DFT results

m-HfO2(001) surface hydroxylated with 7.6 bridge-bonded OH per nm², reaction O-H* + O-Hf(NEtMe)3* → (O)2Hf(NEtMe)2* + HNEtMe (later ligand exchange; following O-H* + Hf(NEtMe)4 → O-Hf(NEtMe)3* + HNEtMe; the grafted Hf is bonded to two O and one OH of the surface), surface cell area 1.06 nm² by transition-state theory on HSE06-D3(BJ)//r²SCAN+rVV10 (remark: r2SCAN+rVV10 missed its lab check on barriers) -> log10 of the rate constant of crossing the barrier in s⁻¹ (100 °C) 8.0, log10 of the rate constant of crossing the barrier in s⁻¹ (200 °C) 9.0, log10 of the rate constant of crossing the barrier in s⁻¹ (300 °C) 9.7, log10 of the rate constant of crossing the barrier in s⁻¹ (400 °C) 10.2
antipolar orthorhombic (Pbca) Hf0.5Zr0.5O2 doped with 3.12 cat.% Mg, charge-compensated by oxygen vacancies on 1.56% of the O sites, lattice-matched to the polar phase's (111) plane under -3% biaxial strain, own minimum-energy orientation, cation disorder from a single Zr16Hf15MgO63 SQS by HSE06 on r²SCAN+rVV10 geometries (remark: not checked against measurements) -> energy relative to the polar Pca21 film -17.7 meV per formula unit
extrinsic stacking fault on (1 1 1) with displacement vector 1/6[1 1 -2] on each of two planes in fcc Cu by LAK + Landauer transport (remark: the same calculation in r2SCAN missed its lab check) -> specific resistance 0.0344 fΩ m², mean electron reflection probability 3.70 %, Landauer conductance per area 1.076 ×10¹⁵ S/m²
quartz (SiO2) (#154), interstitial silicon, charge +1, spin 1/2, about C1 symmetry, nucleus: O with 2 Si at 1.61 to 1.63 Å, 1.61 Å from the atom with the most spin by r²SCAN on HSE06 geometries (remark: the state is in doubt) -> quadrupole coupling eQVzz/h of ¹⁷O -4.10 MHz, net spin on the atom (in its Voronoi cell) 0.071 electrons